Relaxed structures from a DFT study of C on As's site next to a vacancy of Ga in GaAs (F-43m)

They can include metastable forms and reference structures, such as a clean host or a free molecule. Learned potentials proposed many of the starting structures, and made any amorphous part.

A periodic cell (As107CGa107, charge -3, net moment 1 μB), relaxed in HSE06:
215
Lattice="0 0 -17.0037 17.0042 0 0 0 -17.0043 0" pbc="T T T"
Ga 0 -11.37 -17.002
Ga 5.655 -11.349 -16.999
Ga 11.349 -5.655 -16.999
Ga 11.37 0 -17.002
Ga 2.754 -14.249 -16.911
Ga 14.249 -2.754 -16.912
As 1.243 -15.754 -15.767
As 15.754 -1.243 -15.767
As 1.405 -4.149 -15.651
As 4.149 -1.406 -15.651
As 7.069 -15.591 -15.592
As 12.787 -15.592 -15.59
As 4.237 -12.764 -15.596
As 9.92 -12.758 -15.588
As 15.591 -12.787 -15.59
As 1.413 -9.923 -15.59
As 7.079 -9.918 -15.59
As 12.758 -9.92 -15.588
As 4.238 -7.069 -15.594
As 9.918 -7.079 -15.59
As 15.591 -7.069 -15.592
As 7.069 -4.238 -15.593
As 12.764 -4.238 -15.596
As 9.923 -1.413 -15.59
Ga 2.747 -16.909 -14.256
Ga 0.079 -14.255 -14.255
Ga 16.909 -2.747 -14.256
Ga 14.254 -0.079 -14.255
Ga 5.652 -14.17 -14.17
Ga 11.358 -14.191 -14.189
Ga 14.19 -11.358 -14.189
Ga 2.83 -11.349 -14.172
Ga 8.501 -11.339 -14.174
Ga 0 -8.495 -14.179
Ga 5.655 -8.493 -14.179
Ga 11.339 -8.501 -14.174
Ga 8.493 -5.655 -14.179
Ga 14.17 -5.652 -14.17
Ga 2.803 -5.597 -14.233
Ga 5.597 -2.803 -14.233
Ga 11.349 -2.83 -14.172
Ga 8.494 -0.001 -14.179
As 4.234 -15.596 -12.769
As 9.919 -15.589 -12.758
As 15.591 -15.591 -12.79
As 1.404 -12.77 -12.771
As 7.082 -12.754 -12.753
As 12.758 -12.758 -12.757
As 4.245 -9.916 -12.757
As 9.919 -9.919 -12.754
As 15.588 -9.919 -12.758
As 1.419 -7.053 -12.781
As 7.079 -7.08 -12.759
As 12.753 -7.082 -12.753
As 4.234 -4.234 -12.769
As 9.916 -4.245 -12.757
As 15.596 -4.234 -12.769
As 1.404 -1.404 -12.799
As 7.053 -1.419 -12.781
As 12.77 -1.404 -12.771
Ga 5.652 -16.997 -11.35
Ga 2.83 -14.173 -11.351
Ga 14.191 -14.191 -11.358
Ga 2.824 -8.488 -11.353
Ga 5.653 -5.653 -11.353
Ga 16.997 -5.652 -11.351
Ga 2.804 -2.804 -11.367
Ga 8.488 -2.824 -11.353
Ga 14.173 -2.83 -11.351
Ga -0.001 0.001 -11.37
Ga 8.501 -14.175 -11.338
Ga 0.006 -11.348 -11.347
Ga 5.661 -11.337 -11.337
Ga 11.343 -11.343 -11.341
Ga 8.499 -8.499 -11.34
Ga 14.175 -8.501 -11.338
Ga 11.337 -5.661 -11.337
Ga 11.348 -0.006 -11.347
As 1.412 -15.59 -9.925
As 7.078 -15.591 -9.919
As 12.759 -15.589 -9.92
As 4.245 -12.757 -9.917
As 9.92 -12.756 -9.918
As 15.589 -12.759 -9.92
As 1.417 -9.92 -9.92
As 7.083 -9.919 -9.919
As 12.755 -9.92 -9.918
As 4.247 -7.08 -9.926
As 9.919 -7.083 -9.919
As 15.591 -7.078 -9.919
As 1.414 -4.241 -9.926
As 7.08 -4.247 -9.926
As 12.757 -4.245 -9.917
As 4.24 -1.414 -9.926
As 9.919 -1.417 -9.92
As 15.59 -1.412 -9.925
Ga 0.001 -14.18 -8.494
Ga 5.656 -14.178 -8.494
Ga 11.341 -14.176 -8.499
Ga 2.825 -11.353 -8.489
Ga 8.5 -11.34 -8.499
Ga 14.176 -11.341 -8.499
Ga 0 -8.5 -8.498
Ga 5.661 -8.503 -8.503
Ga 11.34 -8.5 -8.499
Ga 2.828 -5.66 -8.507
Ga 8.502 -5.661 -8.503
Ga 14.178 -5.656 -8.494
Ga 0.003 -2.822 -8.497
Ga 5.66 -2.828 -8.507
Ga 11.352 -2.825 -8.489
Ga 2.822 -0.003 -8.497
Ga 8.5 0 -8.498
Ga 14.18 -0.001 -8.494
As 4.239 -15.593 -7.071
As 9.92 -15.592 -7.077
As 15.593 -15.593 -7.069
As 1.42 -12.781 -7.055
As 7.082 -12.759 -7.08
As 12.756 -12.756 -7.08
As 4.248 -9.925 -7.081
As 9.921 -9.921 -7.082
As 15.592 -9.921 -7.077
As 1.416 -7.077 -7.078
As 7.087 -7.087 -7.087
As 12.759 -7.082 -7.08
As 4.251 -4.252 -7.089
As 9.925 -4.248 -7.081
As 15.592 -4.239 -7.071
As 1.415 -1.416 -7.067
As 7.077 -1.416 -7.078
As 12.781 -1.421 -7.055
Ga 11.352 -16.999 -5.65
Ga 8.496 -14.179 -5.655
Ga 5.656 -11.352 -5.655
Ga 16.999 -11.353 -5.65
Ga 11.339 -11.339 -5.66
Ga 2.829 -8.506 -5.662
Ga 8.504 -8.504 -5.662
Ga 14.179 -8.496 -5.655
Ga 5.668 -5.668 -5.669
Ga 11.352 -5.656 -5.655
Ga 8.506 -2.829 -5.662
Ga 2.806 -14.231 -5.599
Ga 14.173 -14.173 -5.648
Ga 0.013 -5.646 -5.646
Ga 2.842 -2.842 -5.649
Ga 14.231 -2.806 -5.599
Ga 0.001 -0.001 -5.618
Ga 5.646 -0.013 -5.646
As 4.253 -7.089 -4.253
As 7.089 -4.253 -4.253
As 1.41 -15.648 -4.152
As 7.071 -15.593 -4.24
As 12.772 -15.601 -4.231
As 4.237 -12.767 -4.236
As 9.92 -12.759 -4.244
As 15.601 -12.772 -4.231
As 1.416 -9.924 -4.242
As 7.082 -9.926 -4.247
As 12.759 -9.92 -4.244
As 9.926 -7.082 -4.247
As 15.593 -7.071 -4.24
As 1.409 -4.223 -4.224
As 12.767 -4.237 -4.236
As 4.223 -1.409 -4.224
As 9.924 -1.416 -4.243
As 15.648 -1.41 -4.151
Ga 5.6 -14.231 -2.805
Ga 11.354 -14.175 -2.828
Ga 2.807 -11.364 -2.807
Ga 8.491 -11.354 -2.825
Ga 14.175 -11.354 -2.828
Ga 0.003 -8.498 -2.822
Ga 5.663 -8.506 -2.829
Ga 11.354 -8.491 -2.825
Ga 8.506 -5.663 -2.829
Ga 2.843 -5.65 -2.843
Ga 14.231 -5.6 -2.805
Ga 5.65 -2.843 -2.843
Ga 11.363 -2.807 -2.807
Ga 8.497 -0.004 -2.822
Ga 14.258 -16.916 -2.743
Ga 16.915 -14.258 -2.743
Ga 0.237 -2.654 -2.652
Ga 2.654 -0.237 -2.652
C 1.707 -1.707 -1.708
As 4.151 -15.647 -1.409
As 9.924 -15.591 -1.412
As 1.409 -12.793 -1.407
As 7.055 -12.781 -1.42
As 12.773 -12.773 -1.401
As 4.242 -9.923 -1.416
As 9.921 -9.921 -1.416
As 15.591 -9.925 -1.412
As 1.415 -7.066 -1.417
As 7.078 -7.078 -1.417
As 12.781 -7.056 -1.42
As 4.224 -4.224 -1.411
As 9.923 -4.243 -1.416
As 15.647 -4.151 -1.409
As 7.066 -1.415 -1.417
As 12.793 -1.409 -1.407
As 15.765 -15.766 -1.232
Ga 2.654 -2.654 -0.239
Ga 14.257 -14.257 -0.075
Ga 8.496 -14.18 -0.001
Ga 11.349 -11.349 -0.005
Ga 2.822 -8.496 -0.004
Ga 8.5 -8.5 -0.002
Ga 14.179 -8.496 -0.001
Ga -0.001 -5.62 0
Ga 5.646 -5.646 -0.014
Ga 8.496 -2.823 -0.004
Ga 5.62 0.001 0

A periodic cell (As107CGa107, charge -2, net moment 2 μB), relaxed in HSE06:
215
Lattice="0 0 -17.0037 17.0042 0 0 0 -17.0043 0" pbc="T T T"
Ga 16.99 -5.657 -16.992
Ga 14.18 -2.851 -16.991
As 1.4 -15.672 -15.678
As 4.173 -1.432 -15.678
As 7.065 -15.602 -15.613
As 12.767 -15.595 -15.596
As 4.236 -12.79 -15.628
As 9.916 -12.763 -15.595
As 15.597 -12.768 -15.601
As 1.416 -9.923 -15.595
As 7.074 -9.926 -15.596
As 12.753 -9.929 -15.59
As 4.244 -7.072 -15.597
As 9.909 -7.088 -15.59
As 15.583 -7.094 -15.581
As 12.745 -4.259 -15.58
As 1.418 -4.232 -15.611
As 7.072 -4.242 -15.6
As 9.92 -1.419 -15.591
As 15.606 -1.418 -15.612
Ga 0.017 -14.228 -14.231
Ga 5.657 -14.183 -14.19
Ga 11.342 -14.182 -14.182
Ga 2.829 -11.359 -14.192
Ga 14.179 -11.352 -14.179
Ga 8.498 -11.342 -14.179
Ga 0.002 -8.507 -14.169
Ga 5.657 -8.499 -14.184
Ga 11.333 -8.507 -14.175
Ga 8.487 -5.662 -14.179
Ga 14.17 -5.671 -14.164
Ga 2.819 -5.65 -14.189
Ga 5.612 -2.818 -14.231
Ga 11.335 -2.835 -14.167
Ga 16.993 -2.847 -14.186
Ga 2.837 -0.001 -14.21
Ga 8.489 -0.005 -14.185
Ga 14.19 -0.015 -14.189
As 4.244 -15.595 -12.765
As 9.916 -15.595 -12.762
As 15.598 -15.597 -12.765
As 1.412 -12.785 -12.782
As 7.077 -12.761 -12.766
As 12.755 -12.762 -12.757
As 4.244 -9.927 -12.766
As 9.915 -9.924 -12.757
As 15.589 -9.928 -12.754
As 1.416 -7.078 -12.756
As 7.076 -7.085 -12.757
As 9.91 -4.251 -12.753
As 4.242 -4.242 -12.765
As 1.417 -1.418 -12.773
As 7.055 -1.423 -12.782
As 12.762 -1.42 -12.755
As 12.749 -7.09 -12.75
As 15.586 -4.254 -12.745
Ga 2.831 -14.18 -11.339
Ga 8.497 -14.178 -11.342
Ga 14.183 -14.18 -11.343
Ga 0.008 -11.354 -11.346
Ga 5.661 -11.343 -11.342
Ga 11.338 -11.341 -11.34
Ga 2.83 -8.499 -11.336
Ga 8.498 -8.501 -11.34
Ga 14.175 -8.504 -11.333
Ga 0.005 -5.661 -11.325
Ga 5.659 -5.657 -11.343
Ga 11.335 -5.664 -11.333
Ga 2.831 -2.822 -11.34
Ga 8.485 -2.828 -11.345
Ga 14.18 -2.83 -11.325
Ga 0.014 -0.005 -11.339
Ga 5.661 -0.004 -11.34
Ga 11.34 -0.003 -11.336
As 1.422 -15.592 -9.911
As 7.08 -15.589 -9.919
As 12.768 -15.595 -9.917
As 4.249 -12.76 -9.919
As 9.918 -12.757 -9.925
As 15.595 -12.761 -9.919
As 1.417 -9.922 -9.916
As 7.081 -9.92 -9.925
As 12.755 -9.921 -9.919
As 4.244 -7.07 -9.913
As 9.917 -7.085 -9.919
As 15.591 -7.082 -9.911
As 1.42 -4.237 -9.907
As 7.077 -4.245 -9.917
As 12.758 -4.249 -9.911
As 4.247 -1.413 -9.913
As 9.917 -1.419 -9.916
As 15.602 -1.415 -9.908
Ga 2.84 -17.001 -8.469
Ga 14.196 -16.999 -8.478
Ga 0.004 -14.176 -8.484
Ga 5.652 -14.187 -8.483
Ga 11.344 -14.174 -8.508
Ga 2.83 -11.349 -8.491
Ga 8.5 -11.339 -8.504
Ga 14.18 -11.337 -8.502
Ga 0.01 -8.488 -8.485
Ga 5.664 -8.497 -8.505
Ga 11.34 -8.499 -8.499
Ga 8.501 -5.661 -8.502
Ga 14.184 -5.656 -8.485
Ga 2.839 -5.637 -8.471
Ga 0.029 -2.806 -8.464
Ga 5.662 -2.828 -8.484
Ga 11.351 -2.826 -8.485
Ga 8.492 -0.003 -8.491
As 4.249 -15.586 -7.05
As 9.93 -15.59 -7.09
As 15.618 -15.6 -7.052
As 1.429 -12.771 -7.068
As 7.085 -12.754 -7.088
As 12.758 -12.755 -7.088
As 4.248 -9.913 -7.088
As 9.92 -9.918 -7.086
As 15.595 -9.917 -7.081
As 1.415 -7.052 -7.055
As 7.082 -7.079 -7.087
As 12.759 -7.081 -7.08
As 9.922 -4.246 -7.082
As 15.603 -4.235 -7.067
As 7.069 -1.406 -7.067
As 12.786 -1.421 -7.057
As 4.238 -4.206 -7.04
As 1.431 -1.393 -7.032
Ga 8.507 -14.176 -5.671
Ga 14.185 -14.172 -5.67
Ga 0.003 -11.351 -5.667
Ga 5.659 -11.341 -5.667
Ga 11.345 -11.334 -5.669
Ga 2.834 -8.494 -5.66
Ga 8.502 -8.496 -5.668
Ga 14.186 -8.492 -5.661
Ga 5.666 -5.652 -5.667
Ga 11.347 -5.655 -5.66
Ga 8.492 -2.831 -5.665
Ga 11.349 -0.001 -5.661
Ga 0.095 -16.918 -5.556
Ga 2.753 -14.253 -5.59
Ga 0.03 -5.598 -5.607
Ga 14.24 -2.805 -5.606
Ga 5.599 -0.061 -5.594
Ga 2.896 -2.722 -5.546
As 7.089 -15.594 -4.275
As 4.239 -12.763 -4.275
As 9.928 -12.754 -4.254
As 1.42 -9.922 -4.251
As 7.082 -9.915 -4.254
As 9.92 -1.416 -4.251
As 12.77 -15.594 -4.247
As 15.596 -12.765 -4.246
As 12.763 -9.917 -4.249
As 4.246 -7.07 -4.247
As 9.921 -7.078 -4.248
As 15.601 -7.069 -4.245
As 1.421 -4.152 -4.174
As 7.077 -4.242 -4.245
As 12.77 -4.24 -4.245
As 15.686 -1.412 -4.18
As 1.615 -15.743 -4.046
As 4.129 -1.219 -4.039
Ga 0.061 -14.253 -2.931
Ga 5.652 -14.193 -2.864
Ga 5.605 -2.776 -2.909
Ga 8.491 -17.003 -2.835
Ga 11.35 -14.177 -2.837
Ga 2.839 -11.355 -2.837
Ga 8.5 -11.341 -2.842
Ga 14.183 -11.349 -2.839
Ga 0.012 -8.496 -2.83
Ga 5.662 -8.492 -2.837
Ga 11.34 -8.501 -2.836
Ga 8.492 -5.658 -2.836
Ga 2.837 -5.626 -2.831
Ga 14.19 -5.65 -2.821
Ga 11.345 -2.826 -2.829
Ga 14.213 -0.002 -2.831
Ga 0.168 -2.663 -2.586
As 4.224 -15.643 -1.515
As 9.925 -15.592 -1.422
As 15.68 -15.65 -1.423
As 1.398 -12.773 -1.45
As 7.075 -12.766 -1.431
As 12.783 -12.781 -1.413
As 4.246 -9.917 -1.424
As 9.917 -9.922 -1.417
As 15.592 -9.921 -1.42
As 1.416 -7.067 -1.417
As 7.057 -7.057 -1.414
As 12.759 -7.082 -1.417
As 9.921 -4.25 -1.419
As 4.189 -4.158 -1.421
As 15.607 -4.23 -1.418
As 7.078 -1.434 -1.437
As 12.771 -1.42 -1.416
C 1.125 -1.709 -1.129
Ga 2.582 -2.673 -0.182
Ga 0.16 -0.253 -0.185
Ga 2.812 -14.232 -0.072
Ga 5.63 -0.013 -0.054
Ga 8.494 -14.182 -0.012
Ga 14.234 -14.232 -0.026
Ga 0.012 -11.352 -0.018
Ga 11.347 -11.356 -0.01
Ga 5.656 -11.349 -0.015
Ga 2.827 -8.494 -0.009
Ga 8.482 -8.494 -0.01
Ga 14.173 -8.508 -0.002
Ga 11.333 -5.671 -0.001
Ga 5.609 -5.606 -0.025
Ga 8.496 -2.826 -0.013
Ga 11.347 -0.008 -0.007

A periodic cell (As107CGa107, charge -1, net moment 1 μB), relaxed in HSE06:
215
Lattice="0 0 -17.0037 17.0042 0 0 0 -17.0043 0" pbc="T T T"
Ga 2.84 -8.493 -16.998
Ga 8.498 -8.498 -16.999
Ga 0.063 -5.597 -16.999
Ga 8.493 -2.84 -16.998
Ga 5.596 -0.064 -16.998
As 1.404 -15.676 -15.669
As 1.565 -4.165 -15.674
As 4.163 -1.567 -15.675
As 15.676 -1.403 -15.67
As 7.052 -15.621 -15.597
As 12.766 -15.596 -15.596
As 4.244 -12.766 -15.593
As 9.915 -12.768 -15.593
As 15.596 -12.766 -15.596
As 1.42 -9.921 -15.59
As 7.087 -9.928 -15.587
As 12.768 -9.915 -15.593
As 4.262 -7.09 -15.575
As 9.928 -7.087 -15.587
As 15.621 -7.052 -15.597
As 7.09 -4.262 -15.575
As 12.766 -4.244 -15.593
As 9.921 -1.42 -15.59
Ga 0.019 -14.23 -14.226
Ga 5.661 -14.186 -14.177
Ga 11.343 -14.184 -14.179
Ga 2.834 -11.346 -14.175
Ga 8.504 -11.346 -14.172
Ga 14.183 -11.344 -14.179
Ga 0.01 -8.492 -14.179
Ga 5.671 -8.51 -14.167
Ga 11.346 -8.504 -14.172
Ga 8.51 -5.671 -14.167
Ga 14.186 -5.661 -14.177
Ga 2.832 -5.639 -14.199
Ga 0.064 -2.839 -14.241
Ga 5.638 -2.831 -14.2
Ga 11.346 -2.834 -14.175
Ga 2.84 -0.064 -14.242
Ga 8.491 -0.01 -14.179
Ga 14.23 -0.019 -14.226
As 4.241 -15.621 -12.786
As 9.916 -15.595 -12.761
As 15.597 -15.597 -12.768
As 1.412 -12.784 -12.783
As 7.082 -12.764 -12.756
As 12.756 -12.756 -12.761
As 4.251 -9.928 -12.751
As 9.922 -9.922 -12.755
As 15.594 -9.916 -12.761
As 1.426 -7.075 -12.763
As 12.764 -7.082 -12.756
As 9.928 -4.251 -12.751
As 15.621 -4.241 -12.786
As 1.424 -1.424 -12.763
As 7.075 -1.426 -12.763
As 12.783 -1.412 -12.783
As 7.09 -7.09 -12.748
As 4.263 -4.262 -12.748
Ga 2.83 -14.193 -11.357
Ga 14.177 -14.177 -11.351
Ga 0.008 -11.347 -11.353
Ga 14.193 -2.83 -11.357
Ga 11.347 -0.008 -11.353
Ga 8.5 -14.18 -11.338
Ga 5.666 -11.346 -11.334
Ga 11.34 -11.34 -11.339
Ga 2.838 -8.498 -11.34
Ga 8.505 -8.505 -11.333
Ga 14.179 -8.5 -11.338
Ga 0.01 -5.659 -11.346
Ga 5.671 -5.671 -11.328
Ga 11.346 -5.666 -11.334
Ga 2.84 -2.84 -11.345
Ga 8.498 -2.838 -11.34
Ga 0.008 -0.008 -11.346
Ga 5.659 -0.01 -11.347
As 1.418 -15.594 -9.921
As 7.076 -15.595 -9.922
As 12.752 -15.588 -9.929
As 4.245 -12.768 -9.923
As 9.916 -12.755 -9.922
As 15.588 -12.752 -9.929
As 1.416 -9.917 -9.921
As 7.083 -9.922 -9.916
As 12.755 -9.916 -9.922
As 4.251 -7.087 -9.91
As 9.922 -7.083 -9.916
As 15.594 -7.076 -9.922
As 7.087 -4.251 -9.91
As 1.42 -4.248 -9.917
As 12.768 -4.245 -9.923
As 4.248 -1.42 -9.917
As 9.917 -1.416 -9.921
As 15.593 -1.418 -9.921
Ga 0 -14.169 -8.508
Ga 5.659 -14.183 -8.495
Ga 11.333 -14.174 -8.505
Ga 2.83 -11.339 -8.499
Ga 8.499 -11.34 -8.498
Ga 14.174 -11.333 -8.505
Ga 0.008 -8.485 -8.492
Ga 5.666 -8.504 -8.492
Ga 11.34 -8.499 -8.498
Ga 2.834 -5.663 -8.492
Ga 8.504 -5.666 -8.492
Ga 14.183 -5.659 -8.495
Ga 0.01 -2.828 -8.493
Ga 5.663 -2.834 -8.492
Ga 11.339 -2.83 -8.499
Ga 2.828 -0.01 -8.493
Ga 8.484 -0.008 -8.491
Ga 14.169 0 -8.508
As 4.242 -15.596 -7.072
As 9.909 -15.588 -7.086
As 15.58 -15.58 -7.096
As 1.415 -12.757 -7.081
As 7.077 -12.756 -7.083
As 12.748 -12.748 -7.09
As 4.245 -9.915 -7.071
As 9.916 -9.916 -7.083
As 15.588 -9.909 -7.086
As 1.412 -7.055 -7.055
As 7.082 -7.082 -7.074
As 12.755 -7.077 -7.083
As 4.244 -4.244 -7.073
As 9.915 -4.245 -7.071
As 15.596 -4.242 -7.072
As 1.415 -1.415 -7.066
As 7.055 -1.412 -7.055
As 12.757 -1.415 -7.081
Ga 16.988 -16.988 -5.66
Ga 2.82 -14.187 -5.651
Ga 8.487 -14.177 -5.661
Ga 14.165 -14.165 -5.673
Ga 0 -11.33 -5.669
Ga 5.659 -11.344 -5.655
Ga 11.333 -11.333 -5.665
Ga 8.5 -8.5 -5.659
Ga 14.177 -8.487 -5.661
Ga 5.66 -5.661 -5.653
Ga 11.343 -5.659 -5.655
Ga 14.187 -2.82 -5.651
Ga 11.33 0 -5.669
Ga 2.83 -8.481 -5.646
Ga 0.019 -5.611 -5.608
Ga 2.834 -2.834 -5.632
Ga 8.481 -2.83 -5.645
Ga 5.611 -0.019 -5.608
As 12.742 -15.58 -4.258
As 15.58 -12.742 -4.258
As 1.412 -15.603 -4.236
As 7.07 -15.597 -4.241
As 4.242 -12.766 -4.242
As 9.909 -12.752 -4.25
As 1.418 -9.917 -4.245
As 7.076 -9.916 -4.244
As 12.752 -9.909 -4.25
As 4.241 -7.052 -4.217
As 9.916 -7.076 -4.244
As 15.597 -7.07 -4.241
As 1.403 -4.168 -4.163
As 7.052 -4.241 -4.217
As 12.766 -4.242 -4.242
As 4.168 -1.403 -4.163
As 9.917 -1.418 -4.245
As 15.602 -1.412 -4.236
Ga 14.179 -16.987 -2.851
Ga 16.987 -14.179 -2.851
Ga 5.611 -14.23 -2.815
Ga 11.33 -14.169 -2.834
Ga 2.828 -11.345 -2.824
Ga 8.484 -11.347 -2.826
Ga 14.169 -11.33 -2.834
Ga 0.008 -8.492 -2.826
Ga 5.659 -8.492 -2.824
Ga 11.346 -8.485 -2.826
Ga 8.491 -5.659 -2.824
Ga 2.839 -5.597 -2.771
Ga 14.23 -5.611 -2.815
Ga 5.597 -2.839 -2.77
Ga 11.345 -2.828 -2.824
Ga 8.492 -0.008 -2.826
Ga 0.161 -2.571 -2.673
Ga 2.571 -0.161 -2.673
C 1.121 -1.121 -1.713
As 4.169 -15.676 -1.43
As 9.917 -15.594 -1.416
As 15.602 -15.602 -1.422
As 1.415 -12.772 -1.419
As 7.055 -12.784 -1.422
As 12.757 -12.757 -1.419
As 4.248 -9.921 -1.414
As 9.917 -9.917 -1.418
As 15.593 -9.917 -1.416
As 1.424 -7.075 -1.41
As 7.075 -7.075 -1.408
As 12.783 -7.055 -1.422
As 9.921 -4.248 -1.414
As 15.675 -4.168 -1.431
As 7.075 -1.424 -1.41
As 12.772 -1.415 -1.419
As 4.164 -4.165 -1.268
Ga 0.161 -0.161 -0.263
Ga 2.834 -14.207 0
Ga 8.481 -14.193 -0.004
Ga 14.187 -14.187 -0.014
Ga 0.01 -11.345 -0.006
Ga 5.663 -11.346 0
Ga 11.339 -11.339 -0.004
Ga 14.192 -8.482 -0.004
Ga 11.346 -5.663 0
Ga 5.639 -5.639 -0.002
Ga 14.207 -2.834 0
Ga 11.345 -0.01 -0.006
